Task: estimate the HSE06 result for the silver tin antimonide Ag5SnSb (P4/mmm).
Answer: bulk elastic modulus 70 GPa

Q: What does PBEsol give for L21 InPt2Sc?
A: The formation energy per atom is -0.92 eV/atom.

Task: estimate the r²SCAN result for the molybdenum aluminum silicide Mo6AlSi (Pm-3).
Answer: formation energy per atom -0.30 eV/atom

Q: What does LDA give for GaAl2BN4 (I-4)?
A: The average volume per atom is 9.2 Å3/atom.

Task: estimate the r²SCAN+D3(BJ) result for SbSeCl (C2/m).
Answer: lattice parameter a 12.43 Å, cell length b 3.949 Å, c-axis lattice parameter 8.419 Å, ρ_calc 4.754 g/cm3, ⟨dNN⟩ 2.689 Å and angle β between the conventional lattice vectors a and c 127.0 °

Task: estimate the HSE06 result for the Zr-Co-Ag compound Zr2Co2Ag (Immm) (+1.5% (001) biaxial strain) (remark: doubtful: it relaxed to a cell whose proportions differ from the given one's by over 8%).
Answer: density of states within about 0.2 eV of the Fermi energy 0.563 states/eV per atom, spin polarization ratio near the Fermi energy -12.94 %, maximum site-projected spin moment 1.727 μ_B, energy relative to the unstrained structure 3.489 meV atom⁻¹ and average of the two in-plane principal stresses (tension taken as positive) 1.977 GPa

Q: What does HSE06 give for the nickel zinc silicide NiZn2Si (I4/mmm) (keeping the NiCu2Si lattice)?
A: The calculated electronic band gap is 0.00 eV.

Task: estimate the PBEsol result for ordered AuGaS0.5Se1.5 (C2).
Answer: average volume per atom 22.8 Å3/atom

Task: estimate the r²SCAN result for the Zr-Pt-Zn compound ZrPtZn (P-62m).
Answer: density of states within about 0.4 eV of the Fermi energy 0.601 states/eV per atom

Q: What does vdW-DF3-opt1 give for the calcium bismuth oxide Ca4Bi2O (I4/mmm)?
A: The average volume per atom is 25.6 Å3/atom.

Q: What does r²SCAN give for ordered FrNa3Te1.5Se0.5 (Fmm2)?
A: The formation energy per atom is -1.08 eV/atom.

Q: What does MACE-MPA-0 (machine-learned potential) give for the Ta-Hg compound Ta5Hg (P4/mmm)?
A: The minimum optical phonon frequency ω_min at the Γ point (imaginary modes negative) is 28.21 cm-1.

Q: What does PBEsol give for BaS2 (I4/mcm)?
A: The formation energy per atom is -1.47 eV/atom.

Task: estimate the r²SCAN+D3(BJ) result for ZrSSe (P-3m1).
Answer: minimum optical phonon frequency ω_min at the Γ point (imaginary modes negative) 26.55 cm-1

Task: estimate the r²SCAN result for Zr2GaC (R3m).
Answer: density of states within about 0.2 eV of the Fermi energy 0.305 states/eV per atom, Fermi-surface average of vF 5.383 10⁵ m/s, isotropically averaged Drude plasma energy 3.937 eV, ab-plane unscreened plasma frequency 4.649 eV, c-axis unscreened plasma energy 1.808 eV and directionally averaged resistivity–mean free path product 19.38 10⁻¹⁶ Ω m²

Task: estimate the rVV10 result for C2H3AgClN (P2_1/m) (6 GPa).
Answer: minimum optical phonon frequency ω_min at the Γ point (imaginary modes negative) 40.16 cm-1

Q: What does r²SCAN+D3(BJ) give for Hf2SiAsTe2 (P-4m2)?
A: The lattice parameter a is 3.702 Å, the c-axis lattice parameter is 9.943 Å, the ρ_calc is 8.714 g/cm3, the ⟨dNN⟩ is 2.776 Å and the mean interatomic distance between arsenic and its 8 nearest neighbouring atoms is 2.686 Å.

Q: What does HSE06 give for MoNa3O3F3 (R3)?
A: The calculated electronic band gap is 5.59 eV.

Q: What does LDA give for ordered CaHg0.5Zn1.5O3 (P3m1)?
A: The formation energy per atom is -1.91 eV/atom.

Task: estimate the HSE06 result for Ti2ZrS5Se (P3m1).
Answer: calculated electronic band gap 0.33 eV

Task: estimate the r²SCAN result for SnPbSeS (Pmm2) (+3% (100) biaxial strain).
Answer: lattice parameter a 4.136 Å, cell length b 6.202 Å, c-axis lattice parameter 8.908 Å, ρ_calc 6.350 g/cm3, ⟨dNN⟩ 2.830 Å and minimum first-shell distance around Sn 2.697 Å

Q: What does PBEsol give for B2CSe (I-42d)?
A: The formation energy per atom is 0.04 eV/atom.

Task: estimate the HSE06 result for ordered Sr0.5Ca0.5SnTe0.5S1.5 (Pm).
Answer: calculated electronic band gap 1.54 eV

Q: What does B1WC give for BeAu2SnS4 (I-4)?
A: The calculated minimum direct band gap is 0.907 eV.